Relaxed structures from a DFT study of these cases:
- C on O's site with added H near the interface of amorphous SiO2 on amorphous InGaZnO4 (model 2)
- C on O's site near the interface of amorphous SiO2 on amorphous InGaZnO4 (model 2)

They can include metastable forms and reference structures, such as a clean host or a free molecule. Learned potentials proposed many of the starting structures, and made any amorphous part.

A periodic cell (CGa20HIn20O149Si35Zn20, charge +7), relaxed in r2SCAN:
246
Lattice="11 0 0 0 11 0 0 0 26.7144" pbc="T T T"
Zn 8.781 1.303 0.049
O 4.564 3.211 0.033
O 1.115 7.037 0.046
O 6.798 1.479 0.236
In 10.82 9.108 0.198
Zn 10.708 3.493 0.468
O 7.084 3.996 0.555
O 6.527 9.553 0.631
O 6.468 6.929 0.7
Ga 2.634 10.401 0.794
O 9.454 10.631 0.828
Zn 5.647 0.217 1.126
Zn 2.716 7.655 1.064
Zn 0.011 6.158 1.521
O 3.798 0.525 1.561
Zn 2.747 2.219 1.599
O 3.78 6.311 1.745
O 1.485 9.226 1.728
O 9.532 2.488 1.764
O 9.04 5.617 1.81
O 0.878 4.358 1.879
O 9.776 8.136 2.003
In 8.119 9.503 2.058
Zn 10.392 0.683 2.183
In 7.994 3.793 2.53
In 5.608 6.65 2.59
O 1.118 1.441 2.703
In 2.624 5.225 3.018
O 3.349 3.277 3.056
Ga 8.87 6.902 3.149
O 6.311 10.546 3.111
O 6.696 2.265 3.165
O 1.019 6.805 3.241
O 7.279 7.912 3.335
In 0.14 3.188 3.501
O 6.638 5.124 3.53
Ga 1.551 8.607 3.55
O 9.046 10.925 3.475
O 3.457 8.723 3.642
Zn 4.938 2.553 3.732
Ga 7.459 0.818 3.915
Ga 4.751 10.008 3.953
O 9.38 4.041 4.141
Zn 2.07 0.704 4.209
O 4.059 0.667 4.447
O 4.347 6.175 4.561
O 0.928 10.072 4.574
O 1.62 4.519 4.854
O 9.387 6.812 4.956
Ga 5.878 5.128 5.23
In 0.362 6.159 5.345
Zn 7.083 8.482 5.257
Zn 9.886 10.895 5.261
O 10.79 2.015 5.362
Ga 3.768 7.744 5.478
O 5.226 9.083 5.508
O 7.969 1.21 5.612
O 4.834 3.506 5.555
O 1.768 7.769 5.58
Ga 3.009 3.732 5.811
In 9.047 3.042 5.96
O 2.404 1.94 6.102
O 6.71 6.723 6.132
O 8.505 9.524 6.148
O 7.332 4.296 6.326
Ga 8.445 5.915 6.408
Ga 1.193 9.466 6.42
In 4.19 0.725 6.529
O 10.117 4.906 6.742
O 2.944 9.958 6.827
Ga 0.731 1.601 6.9
O 0.048 10.919 6.952
O 3.893 7.105 7.269
Zn 7.831 0.265 7.369
Zn 6.591 2.85 7.453
O 3.072 4.299 7.575
Ga 9.251 8.703 7.597
O 5.956 0.917 7.655
O 0.088 8.441 7.658
Zn 5.747 7.131 7.837
O 8.535 2.198 7.967
O 8.727 6.96 8.014
Ga 2.981 5.955 8.362
Zn 10.841 4.582 8.536
O 3.517 1 8.567
O 0.763 2.637 8.551
Zn 2.793 2.795 8.696
O 1.155 6.024 8.703
In 3.642 9.829 8.76
O 8.463 9.852 8.849
O 6.443 5.697 8.971
Ga 0.808 7.737 9.214
O 5.336 8.598 9.241
O 6.396 3.018 9.46
Ga 8.145 6.03 9.533
O 2.554 8.318 9.648
Ga 8.373 2.716 9.765
O 9.213 4.495 9.804
In 5.181 1.287 9.875
O 0.831 10.885 9.886
O 3.944 5.924 10.007
Ga 0.452 1.648 10.15
Ga 5.392 4.605 10.1
Zn 9.929 10.372 10.086
O 3.937 3.158 10.277
O 9.655 1.413 10.435
In 7.141 9.125 10.413
Ga 4.182 7.635 10.695
O 0.074 8.459 10.726
O 3.763 10.665 10.876
O 8.191 7.152 11.003
O 6.413 0.077 11.088
O 1.35 4.595 11.126
In 1.812 9.789 11.333
O 1.412 2.126 11.685
O 7.99 2.822 11.677
Ga 2.792 3.4 11.718
O 6.194 4.962 11.715
O 8.776 9.863 11.693
O 5.731 8.14 11.788
Zn 9.122 4.411 11.934
C 0.863 5.329 12.046
O 10.655 5.774 11.984
O 3.152 8.336 12.246
In 8.066 0.814 12.324
In 9.759 8.026 12.29
In 4.825 9.947 12.525
Zn 6.265 3.385 12.785
In 6.807 6.573 12.842
O 4.047 3.767 12.952
O 1.592 5.598 13.076
O 1.536 10.77 13.238
In 0.605 1.677 13.597
O 6.356 1.659 13.556
O 8.175 4.859 13.622
Zn 2.023 7.447 13.551
O 0.342 8.503 13.669
O 9.642 0.803 13.795
O 8.435 7.507 13.822
O 10.411 3.572 14.003
O 5.214 6.477 14.28
O 5.617 10.322 14.302
H 0.17 4.061 14.373
In 3.552 5.08 14.392
Si 1.056 9.757 14.438
O 1.98 2.82 14.617
Si 5.661 0.856 14.833
Si 9.023 4.179 14.835
O 4.128 1.327 15.12
O 8.735 9.654 15.122
Si 9.611 10.976 15.241
O 2.501 6.624 15.299
O 2.292 9.162 15.251
O 8.091 3.024 15.409
Si 8.341 8.113 15.355
O 0.189 10.658 15.443
Si 3.063 2.36 15.742
Si 5.457 7.128 15.797
O 6.818 7.925 15.774
O 3.957 3.769 16.042
O 9.758 5.021 15.981
O 6.55 1.109 16.167
Si 2.798 7.956 16.242
O 4.378 8.196 16.286
O 9.158 0.878 16.448
O 9.174 7.399 16.517
Si 7.915 1.89 16.579
O 5.338 5.833 16.735
O 2.32 1.921 17.06
Si 9.341 5.96 17.278
Si 4.712 4.495 17.366
O 2.126 7.934 17.669
O 5.915 3.633 17.926
O 8.038 5.236 17.931
O 8.138 2.546 18.015
O 0.358 0.755 18.35
O 3.565 4.718 18.433
O 10.458 6.173 18.388
Si 1.645 1.749 18.527
Si 7.398 3.87 18.578
O 1.164 3.166 19.144
Si 2.437 7.974 19.287
O 9.78 9.689 19.413
O 2.78 1.07 19.459
Si 10.664 0.049 19.642
O 3.599 6.951 19.7
O 2.95 9.434 19.686
Si 3.714 5.37 19.938
Si 10.793 6.522 19.952
O 1.089 7.478 19.998
O 7.372 3.847 20.174
O 9.697 1.102 20.42
Si 2.499 10.793 20.429
O 5.173 5.128 20.512
Si 1.17 3.916 20.59
O 0.906 10.716 20.645
O 0.036 5.077 20.658
O 9.637 7.389 20.683
O 2.587 4.668 20.835
Si 9.224 8.953 20.791
O 7.634 9.012 21.144
Si 6.393 4.472 21.314
O 1.003 2.767 21.726
O 3.224 0.006 21.837
Si 9.277 0.584 21.902
O 9.773 9.988 21.982
O 7.669 0.514 22.102
O 7.198 5.626 22.084
O 5.796 3.338 22.307
O 5.538 9.887 22.387
Si 7.135 9.986 22.362
O 9.972 1.553 22.99
Si 4.315 10.745 22.969
Si 0.415 2.265 23.127
O 9.381 4.897 23.373
Si 8.084 5.896 23.389
O 8.806 7.359 23.434
O 4.884 1.133 23.562
Si 5.238 2.696 23.656
O 7.724 9.651 23.869
O 1.319 1.229 24.035
O 3.84 3.394 24.208
O 0.411 3.526 24.153
O 3.652 9.885 24.195
O 0.681 6.072 24.32
Si 10.582 4.872 24.415
Si 8.799 8.597 24.459
O 7.215 5.663 24.712
O 6.339 2.922 24.841
O 2.948 7.363 24.857
O 10.233 9.078 24.987
Si 3.914 8.631 25.143
O 5.472 8.207 25.215
Si 1.828 6.339 25.402
Si 1.05 1.306 25.62
Si 3.308 3.542 25.707
O 2.552 4.957 25.928
O 8.09 8.04 25.896
O 10.036 4.895 25.99
O 10.604 1.846 26.114
O 2.219 2.371 26.289
Si 6.185 2.926 26.441
Si 6.539 8.22 26.414
O 1.298 10.881 26.376
In 8.074 5.703 26.521
O 3.593 9.052 26.711

A periodic cell (CGa20HIn20O149Si35Zn20, charge +7), relaxed in r2SCAN:
246
Lattice="11 0 0 0 11 0 0 0 26.7144" pbc="T T T"
Zn 8.756 1.329 0.03
O 4.52 3.218 0.04
O 1.094 7.047 0.026
In 10.792 9.109 0.167
O 6.761 1.506 0.271
Zn 10.705 3.491 0.462
O 7.034 4.028 0.587
O 6.52 9.559 0.618
O 6.487 6.942 0.683
Ga 2.612 10.404 0.757
O 9.439 10.644 0.789
Zn 2.702 7.659 1.026
Zn 5.622 0.206 1.102
Zn 2.803 2.236 1.54
Zn 0.004 6.157 1.508
O 3.775 0.497 1.58
O 9.47 2.484 1.691
O 3.789 6.33 1.696
O 1.471 9.234 1.704
O 9.048 5.622 1.789
O 0.89 4.361 1.864
O 9.767 8.138 1.983
In 8.125 9.527 2.035
Zn 10.363 0.722 2.139
In 8.011 3.806 2.537
O 1.116 1.437 2.636
In 5.616 6.683 2.561
O 3.371 3.282 3.006
In 2.668 5.232 2.986
Ga 8.826 6.906 3.126
O 6.301 10.624 3.092
O 1.044 6.808 3.213
O 6.7 2.355 3.327
O 7.272 7.975 3.318
O 9.053 10.938 3.446
In 0.257 3.192 3.523
O 6.745 5.23 3.532
Ga 1.549 8.604 3.513
O 3.446 8.795 3.638
Zn 4.906 2.594 3.831
Ga 7.487 0.85 3.917
Ga 4.75 10.078 3.927
Zn 2.084 0.577 4.033
O 9.465 4.008 4.101
O 3.987 0.701 4.492
O 4.412 6.265 4.462
O 0.919 10.049 4.56
O 1.68 4.551 4.841
O 9.393 6.804 4.919
Ga 5.918 5.217 5.211
Zn 7.078 8.526 5.243
In 0.371 6.169 5.273
Zn 9.888 10.892 5.263
O 10.912 2.041 5.369
Ga 3.805 7.79 5.437
O 5.227 9.174 5.492
O 8.119 1.175 5.602
O 4.827 3.67 5.59
O 1.798 7.762 5.579
In 9.11 3.045 5.925
Ga 3.023 3.871 5.943
O 6.744 6.772 6.131
O 8.518 9.519 6.144
O 7.394 4.321 6.276
O 2.538 2.085 6.391
Ga 8.47 5.938 6.399
Ga 1.207 9.443 6.414
In 4.187 0.64 6.593
O 10.162 4.926 6.703
Ga 0.807 1.586 6.912
O 2.914 9.952 6.946
O 0.089 10.91 6.953
O 4.021 7.049 7.149
Zn 7.868 0.307 7.385
Zn 6.64 2.922 7.436
O 5.998 1 7.588
O 0.067 8.37 7.612
Ga 9.222 8.691 7.603
O 2.915 4.514 7.673
Zn 5.795 7.18 7.869
O 8.59 2.24 7.963
O 8.746 6.939 8.023
Ga 3.045 6.204 8.435
Zn 10.701 4.415 8.475
O 0.777 2.628 8.574
Zn 2.841 2.835 8.624
O 3.582 0.987 8.658
O 6.471 5.707 8.948
O 8.472 9.871 8.853
O 1.002 5.922 9.014
In 3.423 9.875 8.974
Ga 0.72 7.791 9.223
O 2.547 8.011 9.344
O 5.263 8.624 9.345
O 6.438 3.045 9.425
Ga 8.161 6.013 9.576
Ga 8.396 2.696 9.791
In 5.262 1.327 9.859
O 9.214 4.467 9.854
H 1.212 5.512 9.911
O 3.999 5.932 10.049
O 0.935 10.871 9.954
Ga 5.433 4.615 10.102
Zn 9.931 10.413 10.111
Ga 0.517 1.648 10.176
O 3.976 3.178 10.234
O 9.72 1.411 10.424
In 7.156 9.115 10.45
O 0.058 8.559 10.707
Ga 4.293 7.607 10.776
O 8.22 7.231 10.944
O 3.626 10.652 11.005
O 6.362 0.056 11.116
O 1.504 4.768 11.216
In 1.694 9.881 11.629
O 1.398 2.228 11.707
O 7.936 2.731 11.658
Ga 2.862 3.384 11.7
O 6.273 4.985 11.679
O 8.772 9.893 11.728
O 10.677 5.839 11.91
O 5.785 8.128 11.903
Zn 9.149 4.248 12.091
C 0.861 5.415 12.139
O 3.119 8.299 12.141
In 9.792 8.025 12.263
In 8.052 0.796 12.452
In 4.859 9.976 12.528
Zn 6.281 3.45 12.875
O 4.07 3.768 12.953
In 6.779 6.517 12.98
O 1.448 5.638 13.248
O 0.564 8.701 13.435
O 1.538 0.04 13.474
O 6.36 1.668 13.603
Zn 2.171 7.47 13.607
In 0.498 1.951 13.666
O 10.157 3.549 13.701
O 7.921 4.731 13.736
O 8.667 7.293 13.789
O 9.673 0.705 13.908
O 4.936 6.302 14.204
O 5.63 10.318 14.317
In 3.256 4.913 14.449
Si 1.115 9.844 14.514
O 2.035 2.95 14.687
Si 9.026 4.079 14.8
Si 5.655 0.848 14.859
O 8.64 9.529 15.032
O 4.106 1.289 15.108
O 6.722 7.71 15.211
Si 8.311 7.973 15.25
O 2.388 9.178 15.232
Si 9.572 10.808 15.301
O 2.44 6.64 15.378
O 8.239 2.877 15.505
O 0.088 10.344 15.617
Si 5.377 6.963 15.655
Si 3.095 2.339 15.777
O 9.725 5.01 15.915
O 4.021 3.709 16.088
O 6.503 1.096 16.213
Si 2.83 7.967 16.276
O 4.432 8.078 16.301
O 9.06 0.626 16.549
Si 7.927 1.763 16.643
O 8.888 7.315 16.577
O 5.527 5.737 16.673
O 2.302 1.842 17.04
Si 9.295 5.873 17.252
Si 4.8 4.472 17.363
O 2.182 8.059 17.706
O 5.921 3.564 18.007
O 8.097 5.071 17.988
O 8.116 2.386 18.101
O 0.344 0.75 18.346
O 10.443 6.208 18.313
O 3.629 4.822 18.374
Si 1.636 1.734 18.516
Si 7.419 3.74 18.64
O 1.171 3.171 19.093
Si 2.451 8.01 19.328
O 9.776 9.689 19.403
O 2.769 1.077 19.465
Si 10.649 0.052 19.637
O 3.606 6.982 19.747
O 2.962 9.448 19.799
Si 3.737 5.394 19.912
Si 10.778 6.535 19.884
O 1.076 7.488 19.963
O 7.381 3.765 20.236
O 9.676 1.103 20.406
Si 1.169 3.929 20.536
O 5.185 5.109 20.498
Si 2.484 10.83 20.469
O 0.031 5.086 20.583
O 9.621 7.385 20.641
O 0.887 10.746 20.658
O 2.594 4.666 20.771
Si 9.208 8.949 20.77
O 7.615 9.016 21.122
Si 6.389 4.451 21.323
O 0.988 2.79 21.685
O 3.204 0.098 21.874
Si 9.262 0.585 21.888
O 9.75 9.985 21.969
O 7.655 0.521 22.091
O 7.183 5.623 22.078
O 5.781 3.337 22.329
Si 7.115 9.993 22.336
O 5.515 9.916 22.356
O 9.966 1.56 22.966
Si 4.309 10.772 22.975
Si 0.409 2.278 23.088
O 9.369 4.897 23.358
Si 8.077 5.902 23.374
O 8.799 7.365 23.408
O 4.9 1.131 23.618
Si 5.233 2.701 23.679
O 7.697 9.648 23.844
O 1.312 1.241 24
O 0.412 3.536 24.12
O 3.826 3.401 24.201
O 3.643 9.883 24.179
O 0.662 6.083 24.299
Si 10.574 4.873 24.395
Si 8.79 8.608 24.426
O 7.214 5.677 24.704
O 2.939 7.364 24.847
O 6.322 2.952 24.872
O 10.226 9.094 24.949
Si 3.91 8.631 25.126
O 5.468 8.207 25.203
Si 1.807 6.348 25.381
Si 1.032 1.309 25.583
Si 3.278 3.551 25.69
O 2.521 4.963 25.913
O 8.094 8.057 25.872
O 10.033 4.888 25.972
O 10.593 1.854 26.084
O 2.203 2.368 26.262
O 1.285 10.881 26.336
Si 6.545 8.229 26.392
Si 6.152 2.95 26.469
In 8.073 5.695 26.51
O 3.59 9.062 26.692

A periodic cell (CGa20HIn20O149Si35Zn20, charge +7), relaxed in r2SCAN:
246
Lattice="11 0 0 0 11 0 0 0 26.7144" pbc="T T T"
Zn 8.746 1.346 0.051
O 4.513 3.206 0.114
O 1.129 7.025 0.082
O 6.776 1.515 0.332
In 10.732 9.108 0.257
Zn 10.751 3.472 0.471
O 7.039 4.018 0.677
O 6.475 6.931 0.697
O 6.46 9.547 0.669
Ga 2.553 10.405 0.787
O 9.358 10.659 0.799
Zn 2.744 7.668 1.073
Zn 5.637 0.229 1.161
Zn 0.026 6.105 1.522
O 3.787 0.443 1.576
Zn 2.808 2.179 1.626
O 3.778 6.27 1.711
O 1.425 9.206 1.7
O 9.519 2.555 1.777
O 0.954 4.34 1.863
O 9.071 5.631 1.866
O 9.673 8.212 2.01
In 8.019 9.62 2.124
Zn 10.251 0.697 2.188
O 1.088 1.321 2.351
In 5.588 6.688 2.577
In 8.055 3.8 2.701
O 3.373 3.242 3.1
In 2.694 5.2 3.073
Ga 8.763 6.98 3.132
O 1.023 6.766 3.217
O 6.228 10.697 3.183
O 7.173 8.016 3.342
In 0.231 3.108 3.394
O 6.726 2.404 3.534
Ga 1.502 8.572 3.502
O 3.412 8.681 3.499
O 8.883 10.975 3.49
O 6.787 5.282 3.558
Ga 4.587 10.088 3.752
Zn 4.887 2.489 3.905
Zn 1.841 0.619 4.01
Ga 7.37 0.905 4.339
O 9.613 4.024 4.266
O 3.757 0.643 4.367
O 4.407 6.24 4.478
O 0.821 9.939 4.552
O 9.358 6.935 4.9
O 0.505 1.762 4.952
O 1.765 4.584 4.98
Zn 10.007 10.875 5.121
Ga 5.954 5.248 5.227
In 0.317 6.162 5.202
Zn 6.936 8.642 5.246
Ga 3.732 7.742 5.423
O 5.016 9.233 5.451
O 8.728 1.329 5.613
O 1.776 7.766 5.596
O 4.893 3.705 5.738
Ga 3.051 3.737 6.014
O 6.227 1.016 6.099
O 6.695 6.85 6.097
In 9.253 3.226 6.206
O 8.377 9.588 6.189
O 7.452 4.444 6.33
In 4.294 0.316 6.389
Ga 8.45 6.104 6.394
Ga 1.137 9.399 6.474
O 2.727 1.956 6.614
Ga 0.92 1.475 6.724
O 10.133 5.211 6.743
O 0.041 10.905 6.887
Zn 6.355 2.876 7.127
O 2.792 9.982 7.103
Zn 7.866 0.382 7.19
O 3.998 7.019 7.172
O 10.962 2.827 7.643
Ga 9.147 8.847 7.673
O 2.796 4.249 7.805
Zn 5.81 7.27 7.804
O 10.961 8.559 7.807
O 8.104 2.201 8.03
Zn 0.577 4.676 7.958
O 8.519 7.106 8.109
Ga 3.01 6.043 8.303
O 4.428 0.829 8.507
O 1.245 6.348 8.46
Zn 3.054 2.362 8.616
O 5.619 8.96 8.727
In 3.746 9.806 8.938
O 8.349 10.036 8.885
O 6.031 3.17 9.201
O 1.505 1.28 9.251
O 6.189 5.96 9.269
Ga 0.743 7.896 9.349
Ga 0.069 2.384 9.469
Ga 7.964 6.117 9.581
Ga 8.022 2.809 9.775
O 2.523 8.331 9.787
Ga 5.136 4.579 10.049
O 8.784 4.553 10.085
O 3.663 5.799 10.065
Zn 9.533 10.891 10.119
O 0.782 3.99 10.159
In 5.214 1.435 10.322
O 9.614 1.782 10.338
In 6.922 9.142 10.291
O 3.768 3.089 10.53
O 0.08 9.793 10.627
Zn 10.47 5.203 10.831
O 10.876 7.059 10.78
O 3.523 10.766 10.908
Ga 3.518 7.358 11.024
In 1.548 0.177 11.057
O 7.968 7.253 11.161
O 5.934 10.726 11.322
O 7.142 2.121 11.373
Ga 2.192 3.659 11.369
O 5.263 8.097 11.504
O 8.472 9.909 11.718
O 5.774 4.734 11.843
In 9.922 8.465 11.921
O 1.408 2.074 12.015
In 6.357 6.603 12.385
O 2.358 5.079 12.565
In 4.256 9.758 12.615
In 7.338 0.393 12.675
O 2.981 7.983 12.656
Zn 6.337 3.253 12.752
O 10.518 5.457 13.039
Zn 1.505 6.821 13.267
O 2.044 10.695 13.334
O 0.353 8.473 13.501
C 9.533 5.643 13.759
O 9.07 6.878 13.933
In 1.205 1.653 13.988
O 6.233 1.866 13.964
O 8.951 0.437 14.092
H 9.408 1.343 14.12
O 5.616 10.429 14.093
O 5.331 6.019 14.193
O 8.845 4.701 14.335
In 3.473 4.934 14.295
Si 1.221 9.615 14.264
O 10.433 2.527 14.473
O 2.717 2.934 14.568
O 0.206 10.719 15.002
Si 5.664 0.757 15.05
O 2.309 6.422 15.169
O 6.966 7.711 15.196
O 9.174 9.045 15.313
Si 9.578 3.524 15.381
Si 8.546 7.578 15.43
O 2.129 9.018 15.417
Si 9.618 10.58 15.373
Si 5.623 6.889 15.577
O 4.222 1.127 15.676
O 4.419 7.904 15.817
O 8.299 2.725 15.911
Si 3.414 2.478 15.984
O 4.386 3.812 16.117
Si 2.818 7.708 16.078
O 6.705 0.674 16.278
O 10.339 4.446 16.45
O 8.967 6.636 16.606
O 9.23 0.343 16.7
O 5.828 5.86 16.786
Si 8.016 1.418 16.875
O 2.252 2.27 17.03
Si 5.101 4.565 17.442
Si 9.632 5.456 17.562
O 2.516 7.646 17.629
O 6.152 3.557 18.056
O 0.435 0.896 18.313
O 8.514 4.602 18.315
O 8.032 1.928 18.379
O 3.871 4.891 18.391
Si 1.706 1.897 18.537
O 10.644 6.201 18.514
Si 7.563 3.408 18.871
O 1.25 3.274 19.237
Si 2.703 7.974 19.23
O 2.907 1.143 19.319
O 3.134 9.504 19.45
O 9.898 9.771 19.395
Si 10.797 0.122 19.615
O 3.839 7.023 19.854
O 1.32 7.583 19.941
Si 3.966 5.426 19.954
Si 0.036 6.625 20.053
Si 2.681 10.826 20.276
O 9.882 1.192 20.421
O 7.43 3.47 20.451
O 5.429 5.082 20.453
O 1.092 10.733 20.515
Si 1.376 4.003 20.693
O 2.844 4.673 20.812
O 0.304 5.216 20.813
O 9.889 7.506 20.76
Si 9.398 9.047 20.811
O 7.806 9.069 21.139
Si 6.474 4.355 21.433
O 3.411 0.008 21.683
O 1.196 2.848 21.808
Si 9.405 0.678 21.893
O 9.95 10.103 21.967
O 7.797 0.567 22.057
O 7.295 5.531 22.13
Si 7.266 10.039 22.348
O 5.699 3.358 22.422
O 5.673 9.922 22.351
Si 4.398 10.718 22.916
O 10.053 1.689 22.962
Si 0.517 2.337 23.174
O 9.446 4.892 23.415
O 8.788 7.36 23.448
Si 8.138 5.869 23.452
O 4.899 1.092 23.599
Si 5.194 2.663 23.763
O 7.848 9.714 23.847
O 1.349 1.242 24.059
O 3.673 9.804 24.056
O 0.5 3.574 24.216
O 3.783 3.328 24.281
O 0.694 6.114 24.349
Si 10.629 4.897 24.476
Si 8.825 8.591 24.486
O 7.274 5.624 24.771
O 6.29 2.921 24.942
O 2.978 7.331 24.862
O 10.273 9.011 25.012
Si 3.909 8.629 25.119
O 5.476 8.234 25.219
Si 1.839 6.351 25.443
Si 1.02 1.294 25.642
Si 3.258 3.525 25.776
O 8.074 8.081 25.898
O 10.064 4.91 26.039
O 2.533 4.952 25.957
O 10.564 1.857 26.084
O 2.18 2.353 26.33
O 1.247 10.849 26.334
Si 6.532 8.235 26.43
Si 6.149 2.956 26.551
In 8.076 5.677 26.61
O 3.539 9.085 26.659

A periodic cell (CGa20HIn20O149Si35Zn20, charge +7), relaxed in r2SCAN:
246
Lattice="11 0 0 0 11 0 0 0 26.7144" pbc="T T T"
Zn 8.769 1.418 0.036
O 1.138 7.045 0.009
O 4.541 3.235 0.089
In 10.751 9.168 0.17
O 6.795 1.559 0.362
Zn 10.765 3.524 0.454
O 6.506 6.977 0.634
O 6.47 9.593 0.628
O 7.06 4.068 0.669
O 9.396 10.723 0.747
Ga 2.586 10.421 0.768
Zn 2.739 7.682 1.003
Zn 5.657 0.267 1.157
Zn 0.068 6.136 1.468
Zn 2.841 2.2 1.593
O 3.805 6.319 1.644
O 1.437 9.227 1.643
O 3.806 0.402 1.673
O 9.514 2.606 1.738
O 0.983 4.374 1.821
O 9.105 5.665 1.825
O 9.717 8.273 1.916
In 8.057 9.68 2.048
Zn 10.284 0.771 2.14
O 1.117 1.384 2.367
In 5.62 6.727 2.503
In 8.06 3.835 2.696
O 3.455 3.283 3.01
In 2.759 5.226 3.021
Ga 8.831 7.052 3.037
O 1.068 6.808 3.159
O 7.225 8.055 3.241
O 6.241 10.754 3.176
O 8.904 0.036 3.421
In 0.294 3.185 3.408
Ga 1.523 8.612 3.436
O 6.736 5.282 3.496
O 3.416 8.778 3.491
O 6.699 2.478 3.58
Ga 4.55 10.225 3.692
Zn 1.854 0.67 4.027
Zn 4.853 2.548 4.021
O 9.626 4.038 4.25
Ga 7.4 0.962 4.285
O 4.385 6.295 4.394
O 3.748 0.732 4.491
O 0.835 9.964 4.512
O 9.433 6.967 4.79
O 1.746 4.561 4.858
O 0.578 1.843 4.983
In 0.381 6.181 5.144
Zn 6.947 8.706 5.115
Zn 10.025 10.908 5.069
Ga 5.903 5.284 5.163
Ga 3.778 7.802 5.365
O 5.051 9.313 5.394
O 8.766 1.375 5.55
O 1.834 7.771 5.577
O 4.77 3.855 5.849
O 6.716 6.883 5.893
O 8.393 9.681 6.037
O 6.238 1.104 6.117
In 9.28 3.256 6.208
Ga 2.918 3.939 6.187
O 7.458 4.463 6.236
Ga 8.46 6.131 6.209
Ga 1.18 9.433 6.403
In 4.401 0.213 6.45
O 10.153 5.26 6.683
Ga 0.896 1.566 6.757
O 2.681 2.185 6.911
O 0.081 10.941 6.854
Zn 7.907 0.417 7.129
Zn 6.382 2.94 7.08
O 4.167 7.117 7.112
O 2.81 9.966 7.107
Ga 9.18 8.902 7.487
O 2.231 4.96 7.624
O 10.992 8.477 7.602
Zn 6.044 7.229 7.705
O 10.973 2.885 7.759
O 8.499 7.211 7.819
O 8.159 2.189 7.971
Zn 0.358 4.925 8.142
Ga 3.137 6.343 8.363
O 4.469 0.51 8.573
O 5.655 8.812 8.743
Zn 3.022 1.868 8.794
O 8.409 10.019 8.787
In 3.708 9.431 8.918
O 6.078 3.14 9.128
O 6.65 5.951 9.06
O 2.329 7.741 9.297
Ga 0.513 8.012 9.313
O 1.38 0.949 9.379
Ga 8.48 6.17 9.39
Ga 0.166 2.308 9.526
O 10.625 6.393 9.52
Ga 8.159 2.713 9.726
Ga 5.633 4.734 9.909
O 3.997 5.668 9.913
O 8.881 4.413 9.964
Zn 9.571 10.76 10.123
In 5.415 1.347 10.197
In 6.99 9.042 10.232
O 9.693 1.657 10.341
O 1 3.851 10.264
O 3.764 2.634 10.462
O 0.025 9.324 10.63
Zn 10.549 4.927 10.833
O 8.181 7.328 10.916
O 3.292 10.049 10.869
In 1.526 10.933 11.205
O 7.193 1.992 11.275
O 5.834 10.56 11.282
Ga 2.429 3.402 11.427
Ga 3.797 6.546 11.53
O 8.491 9.937 11.647
O 5.369 7.713 11.73
O 6.099 4.819 11.773
O 1.492 1.911 12.089
In 9.687 8.283 12.152
O 3.077 4.909 12.396
O 10.023 5.941 12.386
Zn 6.413 3.222 12.618
In 6.876 6.563 12.603
O 2.905 7.691 12.631
In 4.315 9.418 12.571
In 7.256 0.272 12.658
O 2.013 10.569 13.38
C 10.252 5.306 13.494
O 0.255 8.482 13.552
Zn 1.503 6.893 13.679
O 8.366 7.501 13.737
O 6.12 1.835 13.8
O 8.923 0.397 14.049
H 9.384 1.296 14.031
O 9.257 4.623 14.001
O 0.378 5.318 14.029
O 5.607 10.392 14.05
In 1.264 1.601 14.083
O 5.523 6.118 14.35
In 3.674 4.964 14.405
Si 1.117 9.601 14.354
O 10.471 2.409 14.515
O 2.712 3.007 14.57
Si 5.608 0.766 14.958
O 0.193 10.777 15.063
Si 9.646 3.539 15.292
O 2.489 6.364 15.362
Si 8.439 7.748 15.37
Si 9.588 10.68 15.422
O 1.937 8.899 15.511
O 9.215 9.151 15.53
O 4.161 1.126 15.582
O 8.223 2.88 15.686
Si 5.589 7.056 15.735
O 4.378 8.12 15.711
O 6.918 7.925 15.829
Si 3.383 2.482 15.974
O 6.656 0.833 16.185
O 4.338 3.808 16.208
O 9.136 6.572 16.188
Si 2.867 7.748 16.178
O 10.326 4.337 16.497
O 9.194 0.579 16.652
Si 7.959 1.632 16.741
O 2.209 2.196 16.988
O 5.432 6.035 16.958
Si 9.615 5.541 17.377
Si 4.916 4.638 17.559
O 2.679 7.701 17.735
O 6.066 3.716 18.109
O 8.023 2.182 18.23
O 8.387 4.865 18.163
O 0.402 0.868 18.301
O 10.586 6.322 18.359
Si 1.671 1.869 18.51
O 3.685 4.823 18.54
Si 7.541 3.629 18.787
O 1.232 3.258 19.19
O 2.869 1.121 19.302
Si 2.7 7.976 19.351
O 9.854 9.78 19.361
Si 10.752 0.124 19.607
O 3.138 9.492 19.629
Si 10.947 6.643 19.93
O 1.247 7.591 19.908
O 3.758 6.98 20.034
Si 3.839 5.378 20.092
Si 2.634 10.862 20.331
O 9.824 1.194 20.402
O 7.498 3.649 20.376
O 1.04 10.756 20.532
Si 1.249 3.989 20.647
O 5.306 5.011 20.556
O 0.172 5.203 20.646
O 9.797 7.498 20.67
Si 9.321 9.041 20.753
O 2.696 4.652 20.943
O 7.728 9.069 21.079
Si 6.495 4.387 21.427
O 3.347 0.148 21.735
O 1.008 2.826 21.739
Si 9.333 0.667 21.863
O 9.867 10.086 21.927
O 7.722 0.572 21.991
O 7.249 5.613 22.119
O 5.597 9.941 22.287
Si 7.193 10.045 22.283
O 5.866 3.294 22.422
Si 4.371 10.77 22.913
O 9.969 1.638 22.979
Si 0.425 2.321 23.144
O 9.43 4.94 23.372
Si 8.132 5.933 23.417
O 8.808 7.412 23.405
O 4.949 1.094 23.639
Si 5.283 2.663 23.76
O 7.783 9.733 23.784
O 1.318 1.261 24.017
O 3.646 9.842 24.043
O 3.873 3.364 24.242
O 0.449 3.574 24.168
O 0.714 6.115 24.285
Si 10.62 4.922 24.425
Si 8.819 8.662 24.42
O 7.282 5.693 24.747
O 3 7.351 24.823
O 10.265 9.12 24.93
O 6.36 2.935 24.954
Si 3.92 8.658 25.082
O 5.492 8.281 25.17
Si 1.857 6.36 25.379
Si 1.051 1.329 25.608
Si 3.307 3.547 25.726
O 2.551 4.96 25.893
O 8.099 8.156 25.85
O 10.074 4.946 25.994
O 10.612 1.899 26.088
O 2.245 2.357 26.277
O 1.292 10.887 26.309
Si 6.555 8.287 26.375
Si 6.178 2.994 26.555
In 8.101 5.711 26.575
O 3.564 9.112 26.627
